| Crystal | Symmetry | Case | Functional | Remark | net spin moment [μB/atom] |
|---|---|---|---|---|---|
| K<sub>2</sub>BiRuO<sub>6</sub> | No. 225 | at the lattice parameters of K<sub>2</sub>NbRuO<sub>6</sub> | r2SCAN | - | 0.29 |
| HfMn<sub>2</sub>Ga<sub>5</sub> | No. 139 | collinear AFM, moments changing sign from one (101) plane to the next | PBEsol | - | 0.00 |
| HfFe<sub>4</sub>Al<sub>8</sub> | No. 139 | at a pressure of 5 GPa | PBEsol+SOC | - | 0.35 |
| HfFeBC | P4/nmm | +4.5% biaxial strain in the (001) plane | OFR2 | not the ground state | 0.30 |
| Ta2MnCuPt12 | I4/mmm | +1% biaxial strain in the (001) plane | SCAN+rVV10 | - | 0.32 |
| PuB<sub>12</sub> | No. 225 | +3% [001] uniaxial strain, lateral dimensions fixed | r2SCAN | - | 0.35 |
| CrPt5 | Pm | on the lattice of CrAu5 | BEEF-vdW | - | 0.00 |
| BaMn<sub>2</sub>Si<sub>2</sub> | No. 139 | - | HSE12 | doubtful: it relaxed to a cell whose proportions differ from the given one's by over 8% | 0.00 |
| PtMn | No. 123 | biaxial ε<sub>∥</sub> = +1%, (100) plane | PBEsol | - | 0.00 |
| TlCrF<sub>6</sub> | No. 148 | biaxial ε<sub>∥</sub> = +0.75%, (0001) plane | PBEsol | - | 0.38 |
| CuCrO2 | P63/mmc | spins 90° spiral | HSE06 | - | 0.00 |
| Ru6Co | R-3m | at 1.5 GPa | HSE06 | - | 0.85 |
| Fe13Ge3 | Pm-3m | +3% uniaxial strain along [111], other dimensions held | HSE12s | - | 2.37 |
| ErTiSi | P4/nmm | +1.6% biaxial strain in the (110) plane | r2SCAN | doubtful: the cells may be in different spin or electronic states, so their differences needn't come from the stated change | 1.37 |
| CuNiV<sub>2</sub>O<sub>7</sub> | No. 5 | - | PBE+U | - | 0.00 |
| CrMn<sub>2</sub>Pt | No. 225 | - | LDA (VWN) | doubtful | 1.25 |